Computed values

crystal & space group & case & method & remark & result \\
\hline
NiAl4 (110) & I4/mmm & 7.8 Å thick film & HISS & doubtful & density of states N(E) averaged over approximately EF ± 0.2 eV 0.449 states/eV per atom \\
MnSeF & P3m1 & - & r2SCAN & - & density of states N(E) averaged over approximately EF ± 0.2 eV 0.325 states/eV per atom; Fermi velocity averaged over the Fermi surface 3.196 10⁵ m/s; spin polarization near the Fermi level 99.99 %; maximum site-projected spin moment 3.994 Bohr magnetons \\
Hf2Ir (001) & I4/mmm & 10.4 Å thick film & PBEsol & - & density of states N(E) averaged over approximately EF ± 0.2 eV 0.841 states/eV per atom \\
CoPtCu2 & I4/mmm & (100) surface, 3.6 Å film & AM05 & - & density of states N(E) averaged over approximately EF ± 0.2 eV 1.742 states/eV per atom; spin polarization near the Fermi level -81.04 %; maximum site-projected spin moment 2.026 Bohr magnetons \\
Sn4SbAs2 & I-42m & - & PBEsol & - & density of states N(E) averaged over approximately EF ± 0.2 eV 0.367 states/eV per atom; Hill shear modulus 5.65 GPa; VRH Young's modulus 16.19 GPa; C11 63.56 GPa; C12 41.66 GPa; C13 28.40 GPa \\
MgSc5Ni4 (101) & P4/mmm & 12.4 Å thick film & BEEF-vdW & - & density of states N(E) averaged over approximately EF ± 0.2 eV 0.843 states/eV per atom \\
Ta3Pd (100) & Cmmm & 5.2 Å thick film & mBEEF & - & density of states N(E) averaged over approximately EF ± 0.2 eV 1.042 states/eV per atom \\
CrCo3 & P6_3/mmc & - & r2SCAN & doubtful & density of states N(E) averaged over approximately EF ± 0.2 eV 0.730 states/eV per atom; spin polarization near the Fermi level -58.59 %; maximum site-projected spin moment 2.595 Bohr magnetons \\
TiNb2Ru3 & P-3m1 & - & r2SCAN & - & density of states N(E) averaged over approximately EF ± 0.2 eV 1.253 states/eV per atom \\
TiTa2Se4 (010) & C2/m & 8.5 Å thick film & PBEsol & - & density of states N(E) averaged over approximately EF ± 0.2 eV 0.665 states/eV per atom; spin polarization near the Fermi level 14.69 %; maximum site-projected spin moment 0.883 Bohr magnetons \\
SrZn2 (11-20) & P6_3/mmc & 8.7 Å thick film & GAM & - & density of states N(E) averaged over approximately EF ± 0.2 eV 0.630 states/eV per atom \\
V3Mo2Rh & P4/mmm & - & LDA & - & density of states N(E) averaged over approximately EF ± 0.2 eV 0.831 states/eV per atom \\
Pd2AuCu2 & - & slab model of the (001) surface, ~9 Å slab cut parallel to the {110} planes of the tetragonal parent structure & PBEsol & - & density of states N(E) averaged over approximately EF ± 0.2 eV 0.489 states/eV per atom \\
V4W3Cr (110) & P4/mmm & 8.5 Å thick film & r2SCAN+rVV10 & - & density of states N(E) averaged over approximately EF ± 0.2 eV 0.963 states/eV per atom \\
CeNiSb2 (100) & P4/nmm & 13.0 Å thick film & HSE06 & - & density of states N(E) averaged over approximately EF ± 0.2 eV 0.575 states/eV per atom \\
Au2AgZn4 & R-3m & - & PBEsol & - & density of states N(E) averaged over approximately EF ± 0.2 eV 0.263 states/eV per atom; Hill shear modulus 23.46 GPa; VRH Young's modulus 65.79 GPa; C11 165.4 GPa; C12 110.4 GPa; C13 79.33 GPa \\
YCu2Zn (100) & Pnma & 3.4 Å thick film & HSE06 & doubtful & density of states N(E) averaged over approximately EF ± 0.2 eV 0.538 states/eV per atom \\
Hf2Ti3CN4 & I4mm & - & PBEsol & - & density of states N(E) averaged over approximately EF ± 0.2 eV 0.362 states/eV per atom; Hill shear modulus 184.4 GPa; VRH Young's modulus 451.8 GPa; C11 520.1 GPa; C12 211.1 GPa; C13 112.9 GPa \\
MgNbCo2 (110) & P4/mmm & 8.6 Å thick film & HSE06 & - & density of states N(E) averaged over approximately EF ± 0.2 eV 0.438 states/eV per atom; spin polarization near the Fermi level -9.42 %; maximum site-projected spin moment 1.647 Bohr magnetons \\
Ta3Ge2 & P4/mbm & (100) surface, 13.6 Å film & HSE03 & - & density of states N(E) averaged over approximately EF ± 0.2 eV 0.368 states/eV per atom \\
ScZrCoSi2 (010) & C2/m & 7.7 Å thick film & r2SCAN & - & density of states N(E) averaged over approximately EF ± 0.2 eV 0.787 states/eV per atom \\
Ru2Co2NiAl5 & R-3m & - & HSE12s & - & density of states N(E) averaged over approximately EF ± 0.2 eV 0.145 states/eV per atom \\
Sr5Au4Ge (101) & P4/mmm & 11.0 Å thick film & PBEsol & doubtful & density of states N(E) averaged over approximately EF ± 0.2 eV 0.642 states/eV per atom \\
UCu2Ge2 & I4/mmm & (100) surface, 6.0 Å film & BEEF-vdW & - & density of states N(E) averaged over approximately EF ± 0.2 eV 1.002 states/eV per atom; spin polarization near the Fermi level 45.67 %; maximum site-projected spin moment 2.814 Bohr magnetons \\
ScGaAl & - & slab model of the (001) surface, thickness t ≈ 8 Å (ordered-cell indices) & r2SCAN & - & density of states N(E) averaged over approximately EF ± 0.2 eV 0.500 states/eV per atom \\
VPt4 & I4/m & - & r2SCAN+SOC & - & density of states N(E) averaged over approximately EF ± 0.2 eV 1.044 states/eV per atom \\
La2NiAu2 & C2/m & (001) surface, 10.5 Å film & WC & - & density of states N(E) averaged over approximately EF ± 0.2 eV 0.850 states/eV per atom \\
TaW3 & Immm & - & optB86b-vdW & - & density of states N(E) averaged over approximately EF ± 0.2 eV 0.377 states/eV per atom; Fermi velocity averaged over the Fermi surface 7.779 10⁵ m/s \\
TaCrAlC (11-20) & P-6m2 & 6.0 Å thick film & HSE12s & - & density of states N(E) averaged over approximately EF ± 0.2 eV 0.384 states/eV per atom; spin polarization near the Fermi level 2.66 %; maximum site-projected spin moment 3.068 Bohr magnetons \\
Ba2AuO4 (001) & I4/mmm & 19.3 Å thick film & HSE12s & - & density of states N(E) averaged over approximately EF ± 0.2 eV 0.046 states/eV per atom \\
Au2Cu3 & - & slab model of the (001) surface, approximately 15 Å thick, with Ag on the outermost Au sites & MS0 & - & density of states N(E) averaged over approximately EF ± 0.2 eV 0.319 states/eV per atom \\
LaCr2P2 (101) & I4/mmm & 7.1 Å thick film & HSE06 & - & density of states N(E) averaged over approximately EF ± 0.2 eV 0.267 states/eV per atom; spin polarization near the Fermi level -2.52 %; maximum site-projected spin moment 3.374 Bohr magnetons \\